Calculated properties

Calculations on MgAl₂GeO₆ (#164) with r2SCAN+D3(BJ) yield an energy of formation of -2.73 eV per atom. With HISS, we obtain for C₃₂H₃₀O₈S₂ (#2) (at a pressure of 1.5 GPa) a theoretical smallest direct gap of 1.273 eV and a hole mass (harmonic mean over directions) of 6.072 m_e. Calculations on FeZn₂Al₆ (#189) with HSE06 yield a density of states within about 0.2 eV of the Fermi level of 0.293 states/eV per atom. With TASK, we obtain for CSe2 (P42/mnm) (remark: doubtful) a mean electron mass of 1.59 electron masses. With LDA, we obtain for BaSr3O4 (Pm-3m) a volume of 17.3 Å³ per atom. With PBEsol, we obtain for ditungsten nitride (W₂N) (#162) an elastic constant C33 of 465.2 GPa, an elastic constant C44 of 194.5 GPa, a Poisson's ratio (Hill average) of 0.328, a longitudinal speed of sound in a polycrystal of 5.591 km/s, a transverse speed of sound in a polycrystal of 2.831 km/s and an elastic Debye temperature of 411.6 K. With SevenNet-l3i5 (machine-learned potential), we obtain for La₂Lu₂SiGeO (#63) a transverse speed of sound in a polycrystal of 2.105 km/s and an elastic Debye temperature of 246.7 K. Calculations on W₂NiAl₃ (#166) with SevenNet-0 (machine-learned potential) yield a bulk modulus of 193 GPa. With mBEEF, we obtain for Nb₄CuTe₈ (#216) (at the lattice parameters of V₄CuTe₈) a theoretical band gap of 0.00 eV. Calculations on ZrMnZn₃Hg (#160) (+1.6% strain applied along the [0001] axis) with r2SCAN (remark: doubtful) yield a volume of 16.9 Å³ per atom. With r2SCAN, we obtain for MnAu₂Ga (#47) a net moment of 0.00 μB per atom. Calculations on CaBi₂TiO₆ (#146) with SevenNet-0 (machine-learned potential) yield a volume of 14.5 Å³ per atom. Calculations on SnGe₄Se₃Te₂ (#107) (-2% isotropic strain within the (110) plane) with MACE-MPA-0 (machine-learned potential) yield a volume of 25.2 Å³ per atom. Calculations on CoNi5 (P-62m) with PET-OMat-S (machine-learned potential) yield a lowest optical phonon at the zone centre (negative if imaginary) of 144.8 cm⁻¹. Calculations on WO3 (Pbcn) with PBEsol yield a theoretical band gap of 1.40 eV. Measurements on WO3 (P21/c) find a band gap of 2.75 eV. With r2SCAN+rVV10, we obtain for BaCd2 (Imma) an energy of formation of -0.37 eV per atom. Calculations on carbon ditelluride (CTe₂) (#136) (at a pressure of 1 GPa) with HSE06+D3 yield a theoretical band gap of 0.97 eV. Calculations on CF₂OS (#14) (-0.75% isotropic strain within the (010) plane) with rVV10 yield a theoretical band gap of 2.92 eV. Calculations on CoPt₆Pd₅ (#65) with PET-OMat-S (machine-learned potential) yield a volume of 15.1 Å³ per atom. With TM, we obtain for Ru₂Ir₄CoCu (#21) a net moment of 0.19 μB per atom. With r2SCAN, we obtain for Mo₂CrN (#194) a density of states within about 0.2 eV of the Fermi level of 0.619 states/eV per atom, a spin polarisation near the Fermi level of 30.15 % and a largest spin moment on one atom of 2.765 μB. Calculations on Ni₂CuS₆ (#12) (at the lattice parameters of Ni₂CuSe₆) with r2SCAN+D3(BJ) yield a density of states within about 0.2 eV of the Fermi level of 0.377 states/eV per atom. Calculations on Fe₂Rh₅Cu (#139) with r2SCAN yield a volume of 13.3 Å³ per atom. Calculations on Sn₂ZrSSe₅ (#156) with rev-vdW-DF2 yield an energy of formation of -0.73 eV per atom.